DFT results

compound, case, method, E_strain [meV per atom], average in-plane stress (σxx + σyy)/2 (tensile > 0) [GPa]
L12 Pd3Sn, -1.5% isotropic strain within the (111) plane, LDA, 7.540, -5.539